Computed values

## Hf9Ni11 in I4/m, at 4 GPa
r2SCAN+SOC results
density of states within about 0.4 eV of the Fermi level: 0.594 states/eV per atom

## Zr4Rh4SbAs3 in P-43m
PBEsol results
hole mass (harmonic mean over directions): 0.383 m_e

## CSe2 in P4_2/mnm, at a pressure of 1.5 GPa
rev-vdW-DF2 results
volume: 26 Å³/atom

## MoAl5 in P321
HSE06 results
energy of formation: -0.3 eV/atom

## HfZrSnSe6 in P312
rev-vdW-DF2 results
volume: 26 Å³/atom

## SrPdBr6 in R-3, +2% uniaxial strain along [1-100]
LDA results
energy relative to the unstrained cell: 0.706 meV/atom
uniaxial stress, positive in tension: 0.382 GPa

## WAu4 in I4/m
HSE06 results
theoretical band gap: 0.0 eV

## Na2ScBiSe2S2 in P2/m, +1% biaxial strain in the (001) plane
r²SCAN results
onset of strong absorption (10 per μm): 2.644 eV
reflectance at 589 nm: 27.66 %
refractive index at 589 nm: 3.219
extinction coefficient at 589 nm: 0.001
refractive index at 193 nm: 0.808
extinction coefficient at 193 nm: 1.555

## Sc2AuIn8 in P4/mmm
SG4 results
density of states within about 0.4 eV of the Fermi level: 0.433 states/eV per atom

## Sr2IrPtSi2 in P-4m2
BLYP results
volume: 25 Å³/atom

## VNi2 in I4/mmm
r²SCAN results
energy of formation: -0.2 eV/atom

## Ti4MoGa in P4/mcc
HSE06 results
remark: without LO-TO splitting
top optical phonon: 300 cm-1

## MoCo3B2 in P6/mmm, in the unit cell of NbCo3B2
vdW-DF2 results
remark: doubtful
density of states within about 0.2 eV of the Fermi level: 0.893 states/eV per atom

## Sn5Se4Te in I4/mmm
PET-OMat-S (machine-learned potential) results
energy of formation: -0.4 eV/atom

## RuWO5 in Amm2, ε_biax = +1.5% in the (100) plane
rMGGAC results
theoretical band gap: 0.0 eV

## K2PdHg2Cl8 in C2/m
HSE06 results
theoretical smallest direct gap: 3.480 eV